Calculated properties

HSE06 run on 2H-MoS2 in P63/mmc, F on S's site next to P on S's site (remark: F_S–P_S(-2) has its parts in two layers; at or just beyond a band edge in HSE06) finished: (-2/-1) thermodynamic transition level above the valence band edge = 1.44 eV, (-2/-1) thermodynamic transition level below the conduction band edge = 0.00 eV